DFT results

monoclinic Hf0.5Zr0.5O2, space group P21/c, doped with scandium (12.5% of cation sites) and containing 3.12% compensating oxygen vacancies, coherent with the (001) plane of the polar phase at -2% biaxial strain, in its own most stable orientation, one SQS supercell (Hf14Zr14Sc4O62)
functional: DFT (LDA)
remark: not checked against measurements
mean strain-clamped static permittivity, electronic plus ionic: 16.9
ε⊥ at constant strain (long axis ∥ film normal, twofold axis in the film plane): 15.1
tr(ε∞)/3: 5.07
ε_min^S (static, smallest principal value): 14.9
middle principal static relative permittivity at fixed strain: 17.6
largest principal static εr at constant strain: 18.2

tetragonal (P42/nmc) Hf0.5Zr0.5O2 doped with Si on 3.12% of the cation sites, plus uncompensated vacancies on 3.12% of the O sites, zero pressure, one Zr16Hf15SiO62 SQS
functional: DFT-r2SCAN
remark: the same calculation in r2SCAN+rVV10 missed its lab check; the tetragonal cell is distorted, and is tetragonal only on average
mean strain-clamped static permittivity, electronic plus ionic: 34.7
ε_min^S (static, smallest principal value): 19.5
middle principal static relative permittivity at fixed strain: 39.4
largest principal static εr at constant strain: 45.1

t-ZrO2:Ba (P42/nmc) with 6.25% Ba on the cation sublattice and 3.12% charge-compensating V_O on the O sublattice, coherent with the (111) plane of the polar phase at 0% biaxial strain, in its own most stable orientation, one SQS supercell (Zr30Ba2O62)
functional: DFT-r2SCAN
remark: the same calculation in r2SCAN+rVV10 missed its lab check; the tetragonal cell is distorted, and is tetragonal only on average
mean strain-clamped static permittivity, electronic plus ionic: 41.7
static permittivity normal to the film at fixed strain, with its fourfold axis at about 55° to the film's normal: 30.7
ε_min^S (static, smallest principal value): 26.3
middle principal static relative permittivity at fixed strain: 33.8
largest principal static εr at constant strain: 65.1

Hf0.5Zr0.5O2:(Sc,P) in the polar Pca2₁ phase, on 3.12% and 3.12% of cation sites respectively, zero pressure, one Hf15Zr15ScPO64 SQS
functional: r²SCAN+rVV10
mean strain-clamped static permittivity, electronic plus ionic: 23.1
εaa(0) at fixed strain, a being the long axis: 20.0
static dielectric tensor component ε22 at constant strain: 24.2
ε33^S (static, polar axis c): 25.2

polar orthorhombic (Pca21) Hf0.5Zr0.5O2 with Y on 6.25% of the cation sites and F on 3.12% of the anion sites, stress-free, one quasi-random Hf15Zr15Y2O62F2 cell
functional: DFT (LDA)
mean strain-clamped static permittivity, electronic plus ionic: 22.2
εaa(0) at fixed strain, a being the long axis: 19.6
static dielectric tensor component ε22 at constant strain: 24.1
ε33^S (static, polar axis c): 23.0

Pca2₁ HfO2 with 6.25% Co on cation sites, compensated by vacancies on 3.12% of O sites, zero pressure, one Hf30Co2O62 SQS
functional: DFT-r2SCAN
mean strain-clamped static permittivity, electronic plus ionic: 21.3
εaa(0) at fixed strain, a being the long axis: 19.0
static dielectric tensor component ε22 at constant strain: 22.3
ε33^S (static, polar axis c): 22.6

monoclinic HfO2, space group P21/c, coherent with the (101) plane of the polar phase at +1% biaxial strain, in its own most stable orientation
functional: r²SCAN+rVV10
remark: not checked against measurements; the monoclinic phase is strongly distorted; functionals disagree widely
mean strain-clamped static permittivity, electronic plus ionic: 44.9
static permittivity normal to the film (at fixed strain, with its long axis at about 45° to the film's normal, its twofold axis in the film's plane and the normal within its acute angle): 30.5
ε_min^S (static, smallest principal value): 16.7
middle principal static relative permittivity at fixed strain: 28.4
largest principal static εr at constant strain: 89.7

t-ZrO2:Al (P42/nmc) with 6.25% Al on the cation sublattice and 1.56% charge-compensating V_O on the O sublattice, coherent with the (111) plane of the polar phase at -2% biaxial strain, in its own most stable orientation, one SQS supercell (Zr30Al2O63)
functional: r²SCAN+rVV10
remark: this method missed its lab check
mean strain-clamped static permittivity, electronic plus ionic: 47.0
static permittivity normal to the film at fixed strain, with its fourfold axis at about 55° to the film's normal: 64.9
ε_min^S (static, smallest principal value): 19.2
middle principal static relative permittivity at fixed strain: 37.5
largest principal static εr at constant strain: 84.4

anatase TiO2 with 1 In for Ti and 1 V for Ti in 8 formula units, lowest arrangement found, stress-free, space group Cmm2, the ideal anatase cell's axes a ≤ b, single domain at 0 K and fixed strain
functional: DFT-PBEsol
remark: the same calculation in r2SCAN+rVV10 missed its lab check; the cell is polar, so this may be a frozen ferroelectric's response
mean static relative permittivity: 64.7
static relative permittivity along the a axis: 127
static dielectric constant along b: 46.2
static εr along c: 20.5

SrTiO3-based perovskite alloy with 1 La on the Sr sublattice and 1 Al on the Ti sublattice per 4 formula units, lowest arrangement found, (001) film clamped to the lattice of SrRuO3, space group P1, pseudocubic axes a ≤ b, single domain at 0 K and fixed strain
functional: DFT (LDA)
remark: the same calculation in r2SCAN+rVV10 missed its lab check; for one orientation of the dopants; the cell is polar, so this may be a frozen ferroelectric's response; omits the quantum motion that keeps real SrTiO3 non-polar
mean static relative permittivity: 130
static out-of-plane permittivity: 53.0
static relative permittivity along the a axis: 161
static dielectric constant along b: 176
static εr along c: 53.0

Pca2₁ Hf0.5Zr0.5O2 with 3.12% Sr on cation sites, compensated by vacancies on 1.56% of O sites, (001) film, -1% epitaxial strain, one Zr16Hf15SrO63 SQS supercell
functional: DFT (LDA)
remark: not checked against measurements
mean strain-clamped static permittivity, electronic plus ionic: 22.3
out-of-plane static relative permittivity of the film, strain-clamped: 24.0
tr(ε∞)/3: 5.28
εaa(0) at fixed strain, a being the long axis: 19.6
static dielectric tensor component ε22 at constant strain: 23.4
ε33^S (static, polar axis c): 24.0

monoclinic ZrO2, space group P21/c, doped with calcium (9.38% of cation sites) and containing 4.69% compensating oxygen vacancies, zero pressure, one Zr29Ca3O61 SQS
functional: r²SCAN+rVV10
mean strain-clamped static permittivity, electronic plus ionic: 19.0
ε_min^S (static, smallest principal value): 16.6
middle principal static relative permittivity at fixed strain: 19.6
largest principal static εr at constant strain: 20.8

t-HfO2:In (P42/nmc) with 6.25% In on the cation sublattice and 1.56% charge-compensating V_O on the O sublattice, coherent with the (001) plane of the polar phase at 0% biaxial strain, in its own most stable orientation, one SQS supercell (Hf30In2O63)
functional: r²SCAN+rVV10
remark: this method missed its lab check; the tetragonal cell is distorted, and is tetragonal only on average
mean strain-clamped static permittivity, electronic plus ionic: 29.6
clamped out-of-plane static dielectric constant with the c axis lying in the film plane: 34.9
ε_min^S (static, smallest principal value): 18.7
middle principal static relative permittivity at fixed strain: 34.3
largest principal static εr at constant strain: 35.8

lanthanum–titanium co-doped tetragonal ZrO2 (P42/nmc), on 12.5% and 6.25% of cation sites respectively, with 3.12% of O sites vacant as compensation, zero pressure, one Zr26La4Ti2O62 SQS
functional: DFT-PBEsol
remark: the same calculation in r2SCAN+rVV10 missed its lab check; the tetragonal cell is distorted, and is tetragonal only on average
mean strain-clamped static permittivity, electronic plus ionic: 36.7
ε_min^S (static, smallest principal value): 31.2
middle principal static relative permittivity at fixed strain: 34.9
largest principal static εr at constant strain: 44.2

monoclinic (P21/c) Hf0.5Zr0.5O2 with Al on 18.8% of the cation sites and compensating vacancies on 4.69% of the O sites, stress-free, one quasi-random Hf13Zr13Al6O61 cell
functional: DFT-PBEsol
mean strain-clamped static permittivity, electronic plus ionic: 19.6
ε_min^S (static, smallest principal value): 16.8
middle principal static relative permittivity at fixed strain: 20.3
largest principal static εr at constant strain: 21.8

rutile-phase TiO2 containing 2 Ga in place of Ti and 1 vacant O site per 8 formula units, pseudomorphic (110) film on RuO2, lowest-energy arrangement identified, space group P1, parent rutile axes, a ≤ b, single-domain constant-strain response at 0 K
functional: DFT (LDA)
remark: the same calculation in r2SCAN+rVV10 missed its lab check; for one orientation of the dopants; the cell is polar, so this may be a frozen ferroelectric's response; undoped rutile TiO2 comes out much too soft
mean static relative permittivity: 71.3
static out-of-plane permittivity: 74.1
static relative permittivity along the a axis: 60.7
static dielectric constant along b: 83.1
static εr along c: 70.0